Simulation summary

* Pd3AuSn2Sb6 (R-3), (0001) surface, 3.8 Å film: PBEsol surface energy γ 0.50 J m-2
* Ni$_{4}$ScMg$_{3}$ (No. 123): HSE06 electronic density of states near the Fermi level (within about 0.2 eV) 0.402 states/eV per atom
* Al$_{2}$CoRu (No. 99), Au$_{\mathrm{Co}}$ (site 3 of 3), substituted fraction x = 1/12: LDA electronic density of states near the Fermi level (within about 0.4 eV) 0.586 states/eV per atom
* Ru$_{2}$SrBGe$_{2}$ (No. 123), neutral V$_{\mathrm{B}}$, periodic cell with 24 atoms: TASK electronic density of states near the Fermi level (within about 0.4 eV) 0.258 states/eV per atom